Within DFT-HSE06, the Al_Ga–Vac_Ga center in wurtzite gallium mononitride (P63mc) (charge 0, spin 3/2, about Cs symmetry, nucleus: Ga with 4 N at 1.91 to 1.96 Å, 3.83 Å from the atom with the most spin, mean of 2 alike) (remark: the sign means little, as η is near 1) is found to have a quadrupole coupling eQVzz/h of ⁶⁹Ga of 7.91 MHz and a field-gradient asymmetry η of 0.90. the gas-phase reaction TiFCl3 → TiCl3 + F was studied in a collision-limit estimate on ωB97M(2)//PBE0-D3(BJ) (remark: not checked against measurements), where its log10 of an upper bound on the high-pressure rate constant in s⁻¹ (200 °C) equals -41.4, its log10 of an upper bound on the high-pressure rate constant in s⁻¹ (300 °C) equals -31.2 and its log10 of an upper bound on the high-pressure rate constant in s⁻¹ (400 °C) equals -24.1. Within RPBE + a wind-force scattering model, the vacancy-mediated jump of one Mo solute atom into an adjacent vacant Ta site in elemental tantalum (Im-3m) (hop length 2.86 Å, hop vector (0.5, 0.5, 0.5) in units of the lattice vectors a, b, c) (remark: the same calculation in r2SCAN missed its lab check; its sign is often wrong in transition metals) is found to have an electron-wind coefficient K, the wind's effective charge times the resistivity (negative if pushed along the electron flow) (current along the jump) of 128 μΩ cm. Within r²SCAN+rVV10, an unsupported 8-cation-layer HfO2 (110) slab cleaved from the monoclinic P21/c phase (adsorbate: O as peroxide, atoms added per face per cell: 3, cell area: 38 Å²) (remark: not checked against measurements) is found to have a mean bond length in cation layer 1 (counted from the surface, mean of both faces) of 2.090 Å, a mean bond length in cation layer 2 (counted from the surface, mean of both faces) of 2.154 Å, a mean bond length in cation layer 3 (counted from the surface, mean of both faces) of 2.124 Å and a mean bond length in cation layer 4 (counted from the surface, mean of both faces) of 2.124 Å. Within r²SCAN + T-matrix and Boltzmann transport, Ta on Ga's site in zinc-blende GaAs (F-43m) (neutral, 2 unpaired electrons) (remark: this method missed its lab check; leaves out scattering by the defect's spin or reorientation) is found to have a threshold defect concentration (lowering the lattice thermal conductivity at 300 K by 10%) of 1.1e+19 cm⁻³ and a threshold defect concentration (lowering the lattice thermal conductivity at 300 K by 50%) of 1.9e+20 cm⁻³. Within HSE06 on r²SCAN geometries, a Zn atom (bonded to 4 O; 4.00 Å from the defect) at interstitial H (charge -1; as a hydroxyl; nearest metals Zn at 2.5 Å, Zn at 2.5 Å, Zn at 3.2 Å, Ga at 3.6 Å and In at 3.6 Å) in InGaZnO4 (amorphous, low density, 4.75 g/cm³) (remark: such values missed their lab check; a learned potential made the glass; metals trap two of the electrons, and in HSE06 such forms are almost never as stable as charge +1) is found to have a quadrupole coupling C_Q of ⁶⁷Zn of 25.9 MHz. the second transition state in the aqueous cleavage of the Si-O bond of Si(OSiH3)3-OH (a cluster model of SiO2) by acetic acid (3 further explicit waters, etchant at 1 mol/L, associative path; at this point: Si-O breaks) was studied in ωB97M-V/SMD//B3LYP-D4, where its Si-O Wiberg bond order (bond to the leaving group) equals 0.20, its intrinsic atomic orbital charge on the central Si equals 1.90 e and its intrinsic atomic orbital charge on the leaving O equals -0.73 e. Within HSE06 on r²SCAN geometries, an In atom (bonded to 5 O at 2.08 to 2.24 Å) in amorphous indium gallium zinc oxide with an atomic ratio of In:Ga:Zn = 4:1:1 (defect-free quenched configuration #1) (remark: such values missed their lab check, which had only other elements; a learned potential made the glass) is found to have a quadrupole coupling C_Q of ¹¹⁵In of 296 MHz. Within DFT-HSE06, the N_O–Cu_i center in alpha-aluminum(III) oxide (R-3c) (lowest-energy configuration for each charge state) (remark: not checked against measurements) is found to have a lowest principal value of the elastic dipole (positive if it expands the crystal) (charge 0) of 16.0 eV, a middle principal value of the elastic dipole (positive if it expands the crystal) (charge 0) of 17.9 eV and a highest principal value of the elastic dipole (positive if it expands the crystal) (charge 0) of 25.8 eV. Within PBE0-D3(BJ), gaseous SiCl2(PMe3) is found to have a Si-Cl distance (centre to ligand) of 2.164 Å, a Si-P distance (centre to ligand) of 2.363 Å, an intrinsic atomic orbital charge on the central Si of 0.29 e and a Bader charge on the central Si of 1.41 e. a-In-Ga-Sn-O with an In:Ga:Sn atomic ratio of 4:1:1 was studied in DD-PBE0 (remark: a learned potential made the glass; not checked against measurements), where its electronic dielectric constant equals 3.93. The etch step (*Si)SiCl3 → *SiCl + SiCl2(g) (SiCl2 leaving; once the site has reacted with 2 HCl) on H-terminated Si(110) (one H per surface Si atom) (in-plane cell area of 1.25 nm²) was studied in HSE06-D3(BJ)//r²SCAN+rVV10 (remark: its k-points omit Γ, so the gap may be too wide), where its theoretical gap of the thin slab with its surface states (before the step) equals 2.11 eV, its highest occupied level of the slab (before the step, relative to vacuum) equals -6.04 eV and its lowest unoccupied level of the slab (before the step, relative to vacuum) equals -3.93 eV.